[ωB97M-V/C-PCM//B3LYP-D4 with no outer waters and a literature proton hydration energy] ionization equilibrium [MoOF(OH)3(H2O)]⁻ ⇌ H⁺ + [MoOF(OH)4]²⁻ in water (remark: the same calculation in ωB97M-V/SMD missed its lab check): pKa (25 °C) = 17.4
[LC-ωPBE-D3(BJ)/SMD//B3LYP-D4 with no outer waters and a literature proton hydration energy] deprotonation of aqueous [Bi(NH2OH)(H2O)7]³⁺ to give [Bi(NH2OH)(OH)(H2O)6]²⁺ and H⁺, ligand, in any protonation state: hydroxylamine (remark: the same calculation in ωB97M-V/SMD missed its lab check; the method's mean absolute error on like measurements is 4.1 log units): pKa (25 °C) = 2.2
[ωB97M-V/C-PCM//B3LYP-D4 with no outer waters and a literature proton hydration energy] the aqueous equilibrium [VOF(H2O)4]⁺ ⇌ [VOF(OH)(H2O)3] + H⁺ (remark: the same calculation in ωB97M-V/SMD missed its lab check): pKa (25 °C) = 2.0
[ωB97M-V/SMD//B3LYP-D4 with 12 explicit outer waters] [TiO(H2PO4)2(H2O)3] = [Ti(H2PO4)2(OH)3(H2O)]⁻ + H⁺ in aqueous solution, ligand, in any protonation state: phosphate (remark: this method missed its lab check; the method's mean absolute error on like measurements is 1.6 log units): pKa (25 °C) = 2.8, standard reaction free energy ΔG° at 25 °C = 16.1 kJ/mol
[ωB97M-V/C-PCM//B3LYP-D4 with no outer waters and a literature proton hydration energy] the aqueous equilibrium [Ba(H2PO4)(H2O)8]⁺ ⇌ [Ba(HPO4)(H2O)7] + H2O + H⁺, ligand, in any protonation state: phosphate (remark: the same calculation in ωB97M-V/SMD missed its lab check): pKa (25 °C) = 4.7
[DLPNO-CCSD(T)/CBS//B3LYP-D4 plus ωB97M-V/SMD solvation with no outer waters and a literature proton hydration energy] ionization equilibrium [Te(C4H3O6)(OH)4]⁻ ⇌ H⁺ + [Te(C4H2O6)(OH)4]²⁻ in water, ligand, in any protonation state: L-tartrate (remark: the same calculation in ωB97M-V/SMD missed its lab check; the method's mean absolute error on like measurements is 4.4 log units): pKa (25 °C) = 3.3
[ωB97M-V/C-PCM//B3LYP-D4 with no outer waters and a literature proton hydration energy] aqueous equilibrium [Cd(C6H6O7)(H2O)3] + 2 H2O ⇌ [Cd(C6H5O7)(H2O)5]⁻ + H⁺, ligand, in any protonation state: citrate (remark: the same calculation in ωB97M-V/SMD missed its lab check): pKa (25 °C) = 6.0
[ωB97M-V/C-PCM//B3LYP-D4 with no outer waters and a literature proton hydration energy] reaction [Mn(C6H5O2)(H2O)4]⁺(aq) ⇌ [Mn(C6H4O2)(H2O)4](aq) + H⁺(aq), ligand, in any protonation state: catecholate (remark: the same calculation in ωB97M-V/SMD missed its lab check): pKa (25 °C) = 7.9
[PBE0-D3(BJ)/SMD//B3LYP-D4 with 12 explicit outer waters] reaction [Mg(HSO4)(H2O)5]⁺(aq) ⇌ [Mg(SO4)(H2O)5](aq) + H⁺(aq), ligand, in any protonation state: sulfate (remark: the same calculation in ωB97M-V/SMD missed its lab check; the method's mean absolute error on like measurements is 2.2 log units): pKa (25 °C) = -0.3
[PBE0-D3(BJ)/SMD//B3LYP-D4 with no outer waters and a literature proton hydration energy] deprotonation of [Co(C2H3N3)2(H2O)4]²⁺ in water to give [Co(C2H2N3)(C2H3N3)(H2O)4]⁺ and H⁺, ligand, in any protonation state: 1,2,4-triazole (remark: the same calculation in ωB97M-V/SMD missed its lab check; the method's mean absolute error on like measurements is 4.1 log units): pKa (25 °C) = 7.2
[PBE0-D3(BJ)/SMD//B3LYP-D4 with no outer waters and a literature proton hydration energy] the aqueous equilibrium [La(NH2OH)(H2O)7]³⁺ ⇌ [La(NH2OH)(OH)(H2O)6]²⁺ + H⁺, ligand, in any protonation state: hydroxylamine (remark: the same calculation in ωB97M-V/SMD missed its lab check; the method's mean absolute error on like measurements is 4.1 log units): pKa (25 °C) = 9.4
[r2SCAN-D4/SMD//B3LYP-D4 with 12 explicit outer waters] reaction [Pb(C5H7O2)(H2O)3]⁺ ⇌ [Pb(C5H7O2)(OH)] + 2 H2O + H⁺ in aqueous solution, ligand, in any protonation state: acetylacetonate (remark: the same calculation in ωB97M-V/SMD missed its lab check; the method's mean absolute error on like measurements is 2.6 log units): pKa (25 °C) = 6.5
[r2SCAN-D4/SMD//B3LYP-D4 with no outer waters and a literature proton hydration energy] reaction [Sn(C2O4)(H2O)2](aq) ⇌ [Sn(C2O4)(OH)]⁻(aq) + H2O + H⁺(aq), ligand, in any protonation state: oxalate (remark: the same calculation in ωB97M-V/SMD missed its lab check; the method's mean absolute error on like measurements is 4.0 log units): pKa (25 °C) = 3.1
[r2SCAN-D4/SMD//B3LYP-D4 with 12 explicit outer waters] ionization equilibrium [TeO(C2H4NO2)(OH)4]⁻ ⇌ H⁺ + [TeO2(C2H4NO2)(OH)3]²⁻ in water, ligand, in any protonation state: glycinate (remark: the same calculation in ωB97M-V/SMD missed its lab check; the method's mean absolute error on like measurements is 2.6 log units): pKa (25 °C) = 7.0
[ωB97M-V/SMD//B3LYP-D4 with 12 explicit outer waters] [B(C2O4)(OH)(H2O)] = [B(C2O4)(OH)2]⁻ + H⁺ in aqueous solution, ligand, in any protonation state: oxalate (remark: this method missed its lab check; the method's mean absolute error on like measurements is 1.6 log units; a species often fell apart among outer waters): pKa (25 °C) = 0.4, standard reaction free energy ΔG° at 25 °C = 2.0 kJ/mol
[PBE0-D3(BJ)/SMD//B3LYP-D4 with 12 explicit outer waters] [Mg(C6H6O7)(H2O)3] = [Mg(C6H5O7)(H2O)3]⁻ + H⁺ in aqueous solution, ligand, in any protonation state: citrate (remark: the same calculation in ωB97M-V/SMD missed its lab check; the method's mean absolute error on like measurements is 2.2 log units): pKa (25 °C) = 1.0